1. HfTa<sub>3</sub>O<sub>8</sub> (space group Pmmm), -1.5% [010] uniaxial strain: PET-MAD-S 1.6 (machine-learned potential) E(ε) − E(0) 3.115 meV per atom, σ<sub>uniaxial</sub> (tensile > 0) -5.774 GPa
2. K<sub>2</sub>PbSnO<sub>3</sub> (space group C2), ε<sub>biax</sub> = +1% in the (001) plane: LAK (remark: doubtful: it includes the strain energy of another functional's geometry) E(ε) − E(0) -1.220 meV per atom
3. GeSi3O8 (space group Pmmm), +1.5% shear strain between [001] and [100]: SevenNet-l3i5 (machine-learned potential) E(ε) − E(0) 1.003 meV per atom, σ<sub>shear</sub> 2.544 GPa
4. Hf<sub>2</sub>SSe<sub>2</sub>Te, two-dimensional (2D) nanosheet, ε<sub>biax</sub> = +0.8% in plane: PBEsol E(ε) − E(0) 1.018 meV per atom, mean in-plane 2D stress (positive = tensile) 0.592 N/m
5. Hg2SSe (space group P3m1), -3% biaxial strain in the (0001) plane, other dimensions held: WC E(ε) − E(0) 20.11 meV per atom, mean in-plane stress (negative in compression) -4.074 GPa
6. MoSeTe (space group P3m1), ε<sub>biax</sub> = -1.5% in the (0001) plane: PBE+D3(BJ) E(ε) − E(0) 6.207 meV per atom, mean in-plane stress (negative in compression) -2.997 GPa
7. InGaAlSb<sub>3</sub> (space group P3m1), uniaxial strain ∥ [11-20]: +3.6%, transverse dimensions constant: PBEsol E(ε) − E(0) 9.610 meV per atom, σ<sub>uniaxial</sub> (tensile > 0) 2.806 GPa
8. SnGe<sub>2</sub>N<sub>4</sub> (space group Imma), ε<sub>biax</sub> = +2% in the (001) plane: PET-OMAD-S (machine-learned potential) E(ε) − E(0) 9.109 meV per atom, mean in-plane stress (negative in compression) 6.487 GPa